{"compound": "Cs2LiMnH6", "space_group": "P-3, trigonal", "system": "point defect Mn_i^{0}, 30-atom cell, from the pure elements", "method": "PBEsol", "ΔEf [eV]": 1.92}
{"compound": "CdZn5SeTe5", "space_group": "P3m1, trigonal", "system": "point defect Se_Te^{0} (site 3 of 5), 36-atom cell", "method": "DD-r2SCANH", "calculated max. energy gap near EF [eV]": 2.139, "calculated ε(lowest unoccupied) − ε(highest occupied) [eV]": 2.139}